Crystal  Symmetry  Case  Functional  Density of states within about 0.4 eV of the Fermi level [states/eV per atom]
Hf5MoSi4  P4/m  neutral Hf interstitial, 30-atom cell  r²SCAN  0.467